Calculated properties

With HSE06 hybrid DFT, we obtain for the (010) surface plane of dicopper tin trisulfide (Cu2SnS3) in No. 43 (thickness t = 5.7 Å) an electron affinity χ of 4.76 eV.
Calculations on Bi-site Ag (Ag_Bi) in bismuth oxyselenide (Bi2O2Se) in No. 139 (1 of 10 replaced) with MACE-MPA-0+D3(BJ) (machine-learned potential) yield a ΔE_sub of 3.05 eV.
Calculations on Se-site Cl (Cl_Se) in S4 Sc5 Se1 in No. 166 (1 of 4 replaced) with DFT (PBEsol) yield a N(E) within ~0.4 eV of EF of 0.541 states/eV per atom.
Calculations on Ti2Co3Cu3 in Fmmm with HSE06 hybrid DFT yield a theoretical bandgap of 0.00 eV.
Calculations on I-site Br (Br_I) in a sheet of Ac1 F1 I2 (1 of 18 replaced) with DFT (PBEsol) yield a theoretical largest Eg near the Fermi energy of 3.347 eV and a theoretical HOMO-LUMO gap of 3.347 eV.
With rVV10, we obtain for a two-dimensional crystal of Hf5 S7 Se3 in No. 8 (1L) a cleaving energy of 0.37 J/m².
With PET-OMat-S (machine-learned potential), we obtain for Au2 Co1 Cu1 Sn4 in No. 156 a volume per atom of 20.7 Å3/atom.
Calculations on a neutral Ba interstitial in Ba2PdAu6Si in R-3m (30-atom cell) with r2SCAN meta-GGA yield a maximum host-atom displacement of 1.462 Å.
Calculations on the (001) surface plane of plutonium dodecaboride (PuB12) in No. 225 (thickness t = 11.1 Å) with r2SCAN meta-GGA yield a vacuum work function of 5.27 eV.
Calculations on LaAg2Sn2 in P4/nmm with PET-OMAD-S (machine-learned potential) yield a ΔEf of -0.46 eV/atom.
Calculations on the (100) surface of Fe3Ir in Pmmn (6.0 Å film) with HSE06 hybrid DFT yield a theoretical bandgap of 0.00 eV.
Calculations on the (100) surface of In3Al2Sb5 in Imm2 (9.0 Å film) with DFT-LDA yield an ionization potential (IP) of 4.91 eV.
Calculations on the (100) surface plane of Ga2 Ni5 Si1 in No. 139 (thickness t = 5.4 Å) with DFT (PBEsol) yield a specific surface energy of 1.86 J/m².
With r2SCAN meta-GGA, we obtain for Au2 Ba1 O8 Sr4 in No. 139 a volume per atom of 15.7 Å3/atom.
With HSE06 hybrid DFT, we obtain for Cs2 La2 S1 Se1 Te2 in No. 6 a mixing enthalpy with respect to R3m LaCsSeTe and R3m LaCsSTe of 1.325 meV per atom.
With optB88-vdW, we obtain for IrIn5 in I4/mcm a N(E) within ~0.4 eV of EF of 0.368 states/eV per atom.
Calculations on B2 Fe1 Mn2 in No. 127 with MACE-MPA-0 (machine-learned potential) (remark: without LO-TO splitting) yield a maximum zone-center phonon frequency (no LO-TO splitting) of 590 1/cm.
With r2SCAN meta-GGA, we obtain for the neutral La vacancy (V_La) (next to 3 As and 3 Sb) in As2 La6 Sb3 Te1 in No. 12 (periodic cell with 36 atoms) an average outward displacement of the defect's nearest neighbors of 0.112 Å and a maximum host-atom displacement of 0.191 Å.
With r2SCAN meta-GGA, we obtain for Sc substituting for Hf in HfGe2 in P3212 (1 in 9) a N(E) within ~0.4 eV of EF of 0.372 states/eV per atom.
With DFT (PBEsol), we obtain for Ag1 Se2 Y1 in No. 164 a ΔEf of -1.20 eV/atom.
Calculations on Y substituting for Sc in ScAu2Zn in Fm-3m (1 in 8) with DFT (PBEsol) yield a ΔE_sub of 0.03 eV.
Calculations on the neutral Zr vacancy (V_Zr) in O9 Pb3 Ti1 Zr2 in No. 38 (30-atom supercell, elemental reference states) with PET-MAD-S 1.6+D3(BJ) (machine-learned potential) yield a formation energy E_f of 14.58 eV.
Calculations on O5 Ti4 in No. 87 with DFT (PBEsol) yield a N(E) within ~0.4 eV of EF of 0.469 states/eV per atom.
Calculations on neutral C in an interstitial position (C_i) in As3 Ca2 Mg5 N2 in No. 139 (24-atom supercell, elemental reference states) with DFT (PBEsol) yield a formation energy E_f of 2.67 eV.